crystal & space group & system & method & remark & result & experimental value \\
\hline
Er$_{2}$RhSi$_{3}$ & C222$_{1}$ & (011)-oriented surface & r2SCAN+rVV10 & - & surface energy 1.55 J m⁻² & - \\
B$_{16}$CsHf$_{12}$Sb$_{8}$ & P$\bar{3}$m1 & - & r2SCAN+rVV10 & - & magnetic moment per atom 0.00 μB/atom & - \\
CaCd2Zn3 & Cmmm & - & r²SCAN & - & E$_{f}$ -0.21 eV atom⁻¹ & - \\
Ca$_{2}$Cd$_{2}$P$_{2}$Se & R$\bar{3}$m & - & r²SCAN & - & mean atomic volume 23.5 Å^3/atom & - \\
AsCaLaTe & P4/mmm & - & PBEsol & - & magnetic moment per atom 0.00 μB/atom & - \\
BaRuSi & P4/nmm & - & r²SCAN & - & mean atomic volume 29.8 Å^3/atom & - \\
O$_{7}$Se$_{4}$ & P2$_{1}$ & - & r²SCAN & - & E$_{f}$ -0.60 eV atom⁻¹ & - \\
CsF$_{5}$OTe & P1 & - & HSE06 & - & computed energy gap 5.04 eV & - \\
B$_{6}$Co$_{4}$O$_{13}$ & I$\bar{4}$3m & - & HSE06 & - & largest atomic magnetic moment 2.53 μB; saturation magnetisation μ_0M_s 0.00 T; FM stabilisation energy against the most favourable competing order -13.3 meV per magnetic atom & - \\
Ca3GeSe2S2 & P31 & - & r2SCAN+rVV10 & - & magnetic moment per atom 0.00 μB/atom & - \\
AlN$_{2}$Ta & P6$_{3}$/mmc & - & HSE06 & - & mean atomic volume 9.3 Å^3/atom & - \\
GdO$_{4}$Ta & P2/c & - & r²SCAN & - & density 8.81 g/cm^3; energy relative to competing phases -62 meV atom⁻¹; atomization energy per atom 7.38 eV atom⁻¹ & - \\
MoNb$_{2}$O$_{8}$ & Cm & - & HSE06 & - & computed energy gap 3.18 eV & - \\
Ag$_{2}$GeTe$_{3}$ & Cc & - & r2SCAN+rVV10 & - & mean atomic volume 28.8 Å^3/atom & - \\
CGa$_{2}$PdTa$_{3}$ & Fd$\bar{3}$m & - & r²SCAN & - & bulk modulus 218 GPa & - \\
CsS$_{2}$Sb & C2/c & substitutional Sn impurity at the Sb site & derived from HSE06, and from the study of a defect (r2SCAN+rVV10, against HSE06's band edges, with one trapped carrier's self-interaction removed) & - & energy distance of the dopant acceptor level from the valence or conduction band edge, whichever is closer 1.23 eV & - \\
As$_{4}$Br$_{2}$F$_{4}$Ir$_{4}$Sr$_{5}$ & I4mm & - & r2SCAN+rVV10 & - & E$_{f}$ -2.05 eV atom⁻¹ & - \\
Hf$_{2}$TaTe$_{2}$ & I4/mmm & (001)-oriented surface & r2SCAN+rVV10 & - & electron work function 3.89 eV & - \\
CdCoO$_{3}$ & Pnma & - & r²SCAN & - & magnetic moment per atom 0.00 μB/atom & - \\
Cl$_{15}$K$_{16}$NaO$_{8}$Rb$_{16}$ & P2 & - & r2SCAN+rVV10 & - & E$_{f}$ -1.71 eV atom⁻¹ & - \\
Ge$_{2}$Pd & Cmce & - & PBEsol & - & bulk modulus 120 GPa & - \\
HfN$_{3}$Sm$_{2}$ & C2/c & - & r²SCAN & - & mean atomic volume 14.4 Å^3/atom & - \\
FeNaO$_{3}$ & Imma & - & r2SCAN+U & - & computed energy gap 0.00 eV & - \\
AlGdO$_{3}$ & Ia$\bar{3}$ & - & r²SCAN & - & E$_{f}$ -3.52 eV atom⁻¹ & AlGdO3 (perovskite, Pnma): formation enthalpy -1785 kJ/mol (298 K) \\
C$_{6}$Pa$_{2}$Ta$_{3}$U & P6$_{3}$/mcm & - & r²SCAN & - & magnetic moment per atom 0.10 μB/atom & - \\
KLi$_{2}$SbTe$_{4}$ & I$\bar{4}$2m & (103)-oriented surface & r2SCAN+rVV10 & may be polar & surface energy 0.34 J m⁻² & - \\
GeSc$_{4}$Si$_{2}$Te & Cmcm & - & r2SCAN+rVV10 & - & mean atomic volume 20.0 Å^3/atom & - \\
Ba$_{2}$CrMgO$_{6}$ & Fm$\bar{3}$m & - & r2SCAN+U & - & rigidity modulus 82 GPa; elastic modulus 206 GPa & - \\
Be$_{4}$S$_{5}$Zn & P2$_{1}$ & - & r²SCAN & - & vertical energy gap from the conduction band edge to the next band up 0.27 eV; minimum energy spacing between the highest and second-highest valence bands near the band edge 0.00 eV; minimum eigenvalue of the hole effective-mass tensor 0.89 m_e; m$_{h}$* along the heaviest direction 1.47 m_e; magnitude of the exchange splitting of the valence band edge 0.00 eV; splitting between the top two valence bands at the VBM 0.00 eV & - \\
SrCoGa6 & P4/mmm & (112) surface, no spin & r²SCAN & - & surface energy 1.04 J m⁻² & - \\
Al$_{3}$Ge$_{2}$LiNa$_{6}$O$_{12}$ & Pc & - & r²SCAN & - & mean atomic volume 12.6 Å^3/atom & - \\
Sr7La5Os4O24 & P1 & - & r²SCAN & - & magnetic moment per atom 0.00 μB/atom & - \\